First-principles data

Compound & Case & Theory & Remark & Result \\
\hline
Hhfac adsorbed on Ir(111) & Hhfac: hexafluoroacetylacetone (enol) & rev-vdW-DF2 & this method missed its lab check on binding energies & G_ads (harmonic), 10 Pa, 200 °C -0.19 eV; G_ads (harmonic), 10 Pa, 300 °C 0.13 eV; G_ads (harmonic), 10 Pa, 400 °C 0.44 eV \\
bare Mo(110) slab & reaction MoO2Cl2 → MoO2Cl* + Cl* at a full inhibitor layer of hexamethyldisilazane (bound by SiMe3(NHSiMe3) → SiC3H10N* + SiC3H9*; 1.3 per nm²), in-plane cell area 1.54 nm², pressure of the gas 10 Pa & transition-state theory on rev-vdW-DF2//r²SCAN+rVV10 & not checked against measurements; an unconfirmed saddle; the adsorbed precursor is ionized, so this holds only at about one per cell; the inhibitors move aside, over an unknown barrier; with estimated vibrations & log10 of the net rate per site in s⁻¹ at 250 °C, ignoring competing reactions 4.2; log10 of the net rate per site in s⁻¹ at 400 °C, ignoring competing reactions 4.2; log10 of the net rate per site in s⁻¹ at 550 °C, ignoring competing reactions 4.1 \\
electron-impact cracking of C2F3I gas to CF2CI⁺ + F + 2e⁻ & parent molecule: trifluoroiodoethylene & PBE0-D3(BJ)//ωB97X-D3(BJ) & - & minimum energy thermochemically required for the reaction at 0 K 13.69 eV \\
wurtzite GaN co-doped with Zn (16.7% of cation sites) and Si (16.7% of cation sites) & (0001)-oriented film at 0% biaxial strain, single Ga32Zn8Si8N48 special quasirandom structure & HSE06 on r²SCAN+rVV10 geometries & this method missed its lab check & theoretical energy gap (counting any defect levels) 2.69 eV \\
bare Ru(0001) & reaction NiCp2 → Ni(C5H5)* + C5H5* (NiCp2 = bis(cyclopentadienyl)nickel), 1.01 nm² cell, gas at 10 Pa & transition-state theory on rev-vdW-DF2//r²SCAN+rVV10 & this method missed its lab check on sticking probabilities; a higher saddle may lie on the way; crowded by its periodic images; the adsorbed molecule has a nearly broken bond; with estimated vibrations & common logarithm of the forward reaction rate coefficient (per second, from the adsorbed state) at 250 °C 9.6 \\
cubic BAs & Ta-for-B substitution (Ta_B) & DFT-r2SCAN & - & Ta–B nearest-neighbour bond length for charge -1 2.13 Å; displacement of Ta from the lattice site in charge state -1 2.01 Å; Ta–B nearest-neighbour bond length for charge -2 2.11 Å; displacement of Ta from the lattice site in charge state -2 2.05 Å \\
amorphous SiO2 with 4.1 OH per nm² & reaction O-H* + Si2H6 → O-SiH2(SiH3)* + H2 (first ligand exchange), 1.45 nm² cell & transition-state theory on RPBE//r²SCAN+rVV10 & r2SCAN+rVV10 missed its lab check on barriers; one patch of a glass that a learned potential made & lg(r/s⁻¹) per vacant site for reaction from the gas phase at 100 °C and 1 Torr -25.4; lg(r/s⁻¹) per vacant site for reaction from the gas phase at 200 °C and 1 Torr -19.9; lg(r/s⁻¹) per vacant site for reaction from the gas phase at 300 °C and 1 Torr -16.3; lg(r/s⁻¹) per vacant site for reaction from the gas phase at 400 °C and 1 Torr -13.8 \\
near-interface dangling-bond defect on a Si atom bonded to three other Si atoms, in HfO2/SiO2 on (001) silicon & 0.6 Å into the Si from interface 4, the lower (001) face of Si against SiO2, total charge 0, reaction: Si-H → H in one of that atom's back bonds & RPBE & one path at one site in one model; the same calculation in HSE06 missed its lab check & E_a (forward) 1.34 eV; back-reaction barrier, E_b,rev 0.19 eV; energy change of the reaction (products minus reactants) 1.16 eV \\
an extra Ga atom in amorphous silicon oxycarbide with 9% C and no H & charge +1, mean over cells & r²SCAN+rVV10 on r²SCAN geometries & not checked against measurements; the glass is a bond-switching model & migration barrier over 10 Å from the lowest-energy site 0.49 eV \\
layered hexagonal (held flat) GaN with Zn on 4.17% of the cation sites and Nb on 2.08% of the cation sites & stress-free, one quasi-random Ga45Zn2NbN48 cell & r²SCAN+rVV10 & - & effective coordination number of N 3.5; mean bond length around N 1.939 Å \\
bare W(110) slab & bis(cyclopentadienyl)cobalt adsorbed, in-plane cell area 1.13 nm², pressure of the gas 10 Pa & transition-state theory on rev-vdW-DF2//r²SCAN+rVV10 & this method missed its lab check on desorption; the adsorbed molecule has a nearly broken bond & log10(equilibrium coverage) of the molecularly adsorbed species at 250 °C, as a fraction of sites and with reactions neglected 0.0 \\
amorphous phase of InGaZnO4 (270 K/ps quench) & O atom (bonded to 1 Ga and 3 Zn; 3.25 Å from the defect) at an O vacancy holding one H (charge +1; as H on metal; the missing O was bonded to 2 In and 2 Zn; nearest metals In at 1.9 Å, In at 2.4 Å, Zn at 2.8 Å, Zn at 2.8 Å and Zn at 3.0 Å) & DFT-r2SCAN & such values missed their lab check; a learned potential made the glass & ¹⁷O C_Q 3.03 MHz; η_Q 0.66 \\
bare Si(100) slab with p(2×2) dimer buckling & C atom (bonded to 3 H and N; one of 3 alike) of intact adsorbed NMe3, adsorbate coverage of 0.85 per nm² & r²SCAN+rVV10 & - & r(C-H) 1.09 Å; r(C-N) 1.49 Å; height z (z = 0 at the top heavy atom of the adsorbate-free surface) 2.3 Å \\
reaction Ni(iPr-amd)2* → Ni(CH3CH(CH3)NC(CH3)NC(CH3)CH3)(iPr-amd)* + H* on Al/Ni-terminated NiAl(110) & iPr-amd: N,N'-diisopropylacetamidinate & RPBE//rev-vdW-DF2 & the reactant is unbound in this method, so this means little & transition-state energy relative to the adsorbed reactant 1.23 eV \\
Al3Sc & open step along [11-2] on the (111) surface, L12 structure, unreconstructed, one layer high, from the vicinal (132) surface with terraces 5.8 Å wide, second lowest-energy edge termination in PBEsol at midway chemical potentials, whose least coordinated atom is Al with 6 neighbours, with 0.33 fewer Sc atoms per period than the crystal and its terraces would have & r²SCAN+rVV10 on rescaled PBEsol geometries & this method missed its lab check & step energy per repeat unit at the midpoint of the pure-element chemical potential limits 1645 meV; step energy per unit length at chemical potentials midway between the pure-element limits 164.6 meV/Å; step energy per repeat unit under Al-rich conditions (Δμ_Al = 0 relative to elemental Al) 1319 meV; step energy per repeat unit under Sc-rich conditions (Δμ_Sc = 0 relative to elemental Sc) 1970 meV \\
V_N defect in the interface region of Al2O3 on GaN(0001) & 6.1 Å into the GaN from interface 2 (N-face (000-1) GaN against Al2O3), site bonded to 4 Ga & HISS & one site in one model; not converged with the cell's size; the same calculation in HSE06 missed its lab check & effective electron correlation energy, U_eff, of the defect in charge state +2 -0.10 eV \\